First-principles data

[DFT-r2SCAN] Co occupying W sites at the (211) twin boundary of C11b WSi2, lowest-energy site, one solute atom per 0.85 nm²: shortest Co-Si distance from the solute = 2.39 angstrom, shortest Co-W distance from the solute = 2.99 angstrom, net atomic charge of the Co solute (Bader) = -0.26 e, Hirshfeld magnetic moment on the Co solute atom = 0.17 Bohr magnetons, Voronoi volume VV of solute Co = 13.1 Å3